We ran r2SCAN+rVV10 with HSE06 band edges on an orthorhombic Sr2Nb2O7 (010)/cubic Mg2Ge (110) heterostructure and found that its valence offset (film less substrate) is -3.79 eV and its conduction offset (film less substrate) is -0.154 eV.